{"formula": "beta-Ta", "sg": "P42/mnm", "case": "cobalt dissolved at low concentration", "xc": "r2SCAN meta-GGA", "Ta-site substitutional solution enthalpy of Co [eV]": -0.05, "heat of solution of cobalt on the tantalum sublattice at the solubility limit [eV]": 0.47, "relaxation volume of Co on the Ta site [Å3]": -9.0}